Simulation summary

GaIn2Sb3 [P3m1], neutral vacancy on the gallium sublattice (V_Ga), 24-atom cell; LDA (remark: doubtful); DOS near E_F (about ±0.4 eV) 0.305 states/eV per atom
CoFe3B2 [Fmm2], neutral vacancy on the iron sublattice (V_Fe) (next to 4 B, 4 Co and 7 Fe), 36-atom cell; PBE; DOS near E_F (about ±0.4 eV) 0.791 states/eV per atom; spin polarisation near the Fermi level -22.82 %; net spin magnetic moment per cell 37.1 μ_B; maximum local spin moment 2.208 μ_B
W2NbGeSi5 [Cm], neutral vacancy on the silicon sublattice (V_Si) (site 5 of 5), 27-atom cell; TPSS; DOS near E_F (about ±0.4 eV) 0.354 states/eV per atom
MoTaS3Se [P3m1]; PBE+D3(BJ); DOS near E_F (about ±0.4 eV) 0.355 states/eV per atom
TiSeS [P-3m1]; LDA; DOS near E_F (about ±0.4 eV) 0.301 states/eV per atom
K [Im-3m]; r2SCAN; DOS near E_F (about ±0.4 eV) 0.723 states/eV per atom
CuAu-type BiNa, neutral vacancy on the bismuth sublattice (V_Bi), 32-atom cell; LDA; DOS near E_F (about ±0.4 eV) 0.416 states/eV per atom
Zn6La2Ge3 [P-62m]; LAK; DOS near E_F (about ±0.4 eV) 0.138 states/eV per atom
NbHf2TiO8 [C2/m], fluorine substitutional on oxygen (F_O) (next to 2 Hf and 1 Nb), 6.25% F; LDA (remark: doubtful); DOS near E_F (about ±0.4 eV) 0.437 states/eV per atom
Li7Pb2 [Cmmm], Cd substituting for Pb (next to 13 Li and 1 Pb), 1 in 8; r2SCAN; DOS near E_F (about ±0.4 eV) 0.192 states/eV per atom
SnZnTi2 [Pmmm], neutral vacancy on the zinc sublattice (V_Zn), 32-atom cell; PBEsol; DOS near E_F (about ±0.4 eV) 0.831 states/eV per atom
LaCsSi4 [C222_1]; r2SCAN; DOS near E_F (about ±0.4 eV) 0.248 states/eV per atom
PtNiSi2 [Pmn21], Fe substituting for Pt, 25% Fe; LAK; DOS near E_F (about ±0.4 eV) 0.278 states/eV per atom
MoIrO5 [Amm2], under +1.2% of biaxial strain in the (001) plane (on the ordered crystal's own axes); PBEsol; DOS near E_F (about ±0.4 eV) 0.326 states/eV per atom
WTaHf3C5 [Imm2]; RPBE; DOS near E_F (about ±0.4 eV) 0.290 states/eV per atom
AlCo8NbTa2 [C2/m]; r2SCAN; DOS near E_F (about ±0.4 eV) 0.600 states/eV per atom